According to PET-OMat-S (machine-learned potential), CaPtP6 (C2/m) (on the lattice of SrPtP6) has a bulk modulus of 36 GPa.
According to PET-OMat-S (machine-learned potential), rhombohedral Ir₄P₄Se₃S (R3) has a bulk modulus of 177 GPa.
At the PET-OMat-S (machine-learned potential) level, PdCuO2 (R-3m) shows a bulk modulus of 152 GPa.
At the SevenNet-0 (machine-learned potential) level, cubic SrGeF₆ (Fm-3m) shows a bulk modulus of 51 GPa.
At the PET-OMat-S (machine-learned potential) level, trigonal B₄P₂AsSb (P3m1) shows a bulk modulus of 130 GPa.
At the PET-OMat-S (machine-learned potential) level, tetragonal Sc₅PdAl₄ intermetallic (P4/mmm) (lattice fixed to that of Sc₅PdGa₄) shows a bulk modulus of 86 GPa.
According to PBEsol, tetragonal Sc₃Au₄ intermetallic (I4/mmm) has a bulk modulus of 110 GPa.
At the PBEsol level, GaTlF6 (R-3) shows a bulk modulus of 28 GPa.